First-principles data

Q: What does HSE06 ΔSCF on r²SCAN+rVV10 geometries give for a Ni atom (in C3NiO3; bonded to 3 C, and to O of the surface) of the adsorbed product of the step Ni(CO)4 → Ni(CO)3* + CO on hydroxyl-terminated α-Al2O3(0001) at a bridging OH coverage of 15.3 nm⁻² (surface coverage 0.73 nm⁻²) (remark: not checked against measurements; the product may have lower forms; less sure for a transition metal in a compound)?
A: The Ni 2p3/2 chemical shift referenced to the nickel atom bonded to 4 C in the free Ni(CO)4 molecule is -2.51 eV.

Task: estimate the RPBE ΔSCF on r²SCAN+rVV10 geometries result for a surface Ni atom (bonded to 4 Si, and to F of the adsorbate; 0.1 Å above the adsorbate-free surface's top heavy atom) beside intact adsorbed SF4 on NiSi(010) (clean surface, Pnma indexing, b = shortest axis) (surface coverage 0.89 nm⁻²) (remark: its lab check passed, but had no case like this; the thin slab distorts; the surface is metastable, as it has a lower form; at best metastable, as a reacted form is lower).
Answer: E_B(Ni 2p3/2) − E_B(substrate Ni 2p3/2) -0.92 eV

Q: What does RPBE ΔSCF on r²SCAN+rVV10 geometries give for a surface Ni atom (bonded to 9 Ni, and to N of the adsorbate; 0.1 Å above the adsorbate-free surface's top heavy atom; one of 2 alike) beside the adsorbed product of the step N2H4 → NHNH2* + H* (N2H4 dissociates at a bond to H) on pristine Ni(111) (surface coverage 1.20 nm⁻²) (remark: the product may have lower forms; about the mean of a spin-split line)?
A: The E_B(Ni 2p3/2) − E_B(substrate Ni 2p3/2) is -0.03 eV.